DFT results

Pd4Te [P-421c], (110) surface, 7.6 Å film
functional: HISS
computed band gap E_g: 0.00 eV

TiPt6Sn [P4/mmm], Al substituting for Sn, 1 in 4
functional: r2SCAN
length of lattice vector a: 3.952 Å
unit-cell edge length c: 7.938 Å
avg. dopant–NN distance (12 neighbors): 2.796 Å
ΔV/V (per-atom volumes): -1.288 %

wolframite-type MgMoO4 [P2/c], Ga substituting for Mo, 1 in 4
functional: DD-RSH-CAM
net spin magnetic moment per cell: 3 μB
maximum spin magnetic moment on a single atom: 0.864 μB

Si7Ge2Sn5 [P1], neutral antisite Si on the Sn sublattice (site 3 of 5), 42-atom simulation cell, with respect to the elemental phases
functional: HSE06
remark: doubtful: it includes the strain energy of another functional's geometry
energy of formation: -0.03 eV

GaAl5As3Sb3 [Pm], Sn dopant on an Al site (site 2 of 5), on 1 of 20 sublattice sites
functional: HSE06
computed largest energy gap near the Fermi level: 1.243 eV
computed highest occupied to lowest unoccupied eigenvalue gap: 0.000 eV

NbSn2Te4Se2 [C2/m]
functional: HSE06+D3(BJ)
remark: doubtful: it includes the strain energy of another functional's geometry
E_f: -0.30 eV per atom

La2Zn6Ge3 [P-62m]
functional: HSEsol
N(E) within ~0.4 eV of E_F: 0.118 states/eV per atom

stetindite (CeSiO4), (110) surface, 9.9-Å-thick slab
functional: TM
remark: doubtful: it includes the strain energy of another functional's geometry
surface formation energy: 1.11 J/m2

Nb2Mo2AlC3 [P63/mmc], Cd dopant on an Al site, with 25% cadmium
functional: r2SCAN
N(E) within ~0.4 eV of E_F: 0.417 states/eV per atom

Y4CSn2(100) [I4/mmm], 4.7-Å-thick slab
functional: SevenNet-l3i5 (machine-learned potential)
surface formation energy: 0.88 J/m2

Y8Ti [I4/mmm]
functional: PBEsol
N(E) within ~0.2 eV of E_F: 1.422 states/eV per atom
G_H: 24.46 GPa
Hill-averaged Young's modulus: 62.13 GPa
elastic stiffness coefficient c11: 83.11 GPa
elastic stiffness coefficient c12: 15.94 GPa
elastic stiffness coefficient c13: 36.15 GPa

InGaAlP3(010) [Cc], 5.9-Å-thick slab
functional: LDA
remark: doubtful: it includes the strain energy of another functional's geometry
surface formation energy: 1.03 J/m2

CsVI3(10-10) [P63/mmc], 13.8-Å-thick slab
functional: mBEEF
remark: not the ground state
net magnetic moment μ: 0.60 μB/atom

AgZnCdTlS4 [I-4]
functional: HSE06
volume per atom: 24.1 Å³/atom

Ca3Au4Ge2 [C2/m], neutral Au vacancy (9-fold site), periodic cell with 36 atoms
functional: r2SCAN
N(E) within ~0.4 eV of E_F: 0.422 states/eV per atom

Hf6FeSn2 [P-62m]
functional: PET-OMat-S (machine-learned potential)
volume per atom: 20.8 Å³/atom

TaMnGe(10-10) [P-62m], 16.7-Å-thick slab
functional: r2SCAN
remark: doubtful
surface formation energy: 2.25 J/m2

MgScPt [P31m], Cd substituting for Mg, 1 in 9
functional: r2SCAN
energy of substitution: 0.29 eV

Fe2Al, (0001) thin film, film thickness ~10 Å, {111}-oriented with respect to the parent cubic axes, Co in place of the outermost Fe
functional: mBEEF
net magnetic moment μ: 1.45 μB/atom

Mg4La2PtAg [Amm2]
functional: PET-OMAD-S (machine-learned potential)
volume per atom: 23.7 Å³/atom

Zr2NiP2 [P63/mmc]
functional: SevenNet-0 (machine-learned potential)
volume per atom: 16.3 Å³/atom

WCrB [Pnma]
functional: HSE06
computed band gap E_g: 0.00 eV

Ti3C2O(010) [C2/m], 9.1-Å-thick slab
functional: CHGNet 0.3.0 (machine-learned potential)
surface formation energy: 1.49 J/m2

Rh3CuGa4 [I4/mmm], (100) surface, 10.1 Å film
functional: MACE-MPA-0 (machine-learned potential)
surface formation energy: 0.90 J/m2